Simulation summary

| crystal | symmetry | system | method | theoretical widest gap near the Fermi level [eV] | theoretical gap between filled and empty levels [eV] |
|---|---|---|---|---|---|
| antifluorite Na2Se | Fm-3m | S substituting for Se, 1 in 8 | BLYP | 2.140 | 2.140 |
| Hg4SiSe6 | Cc | - | sX-LDA | 0.588 | 0.588 |